SiCl3I* → SiCl3* + I* on Si-terminated C54-TiSi2(111) (8.8 preadsorbed Si/nm²), 1.36 nm² cell; optB88-vdW//rev-vdW-DF2 (remark: the same calculation in rev-vdW-DF2 missed its lab check on clean surfaces' barriers); E_a from the adsorbed reactant: 0.43 eV; reverse activation barrier from the separately adsorbed products: 1.20 eV; E_TS − E(gas-phase reactant): -0.18 eV
CHCCHCHC* → CCHCHC* + CH* on Co(0001); rev-vdW-DF2 (remark: this method missed its lab check); E_a from the adsorbed reactant: 1.11 eV
the reaction CH3O* → CH3* + O* on Pt(111); r²SCAN+rVV10//rev-vdW-DF2 (remark: the same calculation in rev-vdW-DF2 missed its lab check); E_a from the adsorbed reactant: 1.49 eV
dissociation of adsorbed SiClI into adsorbed SiCl and an adsorbed I atom on Si-terminated PtSi(011) (axes b < a < c); r²SCAN+rVV10//rev-vdW-DF2 (remark: the same calculation in rev-vdW-DF2 missed its lab check); E_a from the adsorbed reactant: 0.05 eV